HSE06 run on wurtzite AlN (space group P63mc), Si on Al's site next to a vacancy of Al, charge +1, spin 3/2, about C1 symmetry, nucleus: Al with 4 N at 1.86 to 1.92 Å, 4.6 Å from the atom with the most spin (remark: the ground state is unsure; the isotropic part lacks core polarization) finished: isotropic ²⁷Al HFCC = -9.81 MHz, ²⁷Al dipolar hyperfine coupling b (A∥ = a_iso + 2b) = 0.34 MHz
HSE06 run on α-Al2O3 (space group R-3c), Mo on Al's site, charge +2, spin 1/2, about C1 symmetry, nucleus: Al with 6 O at 1.84 to 1.96 Å, 3.32 Å from the atom with the most spin (remark: the isotropic part lacks core polarization) finished: isotropic ²⁷Al HFCC = 15.5 MHz, ²⁷Al dipolar hyperfine coupling b (A∥ = a_iso + 2b) = 1.56 MHz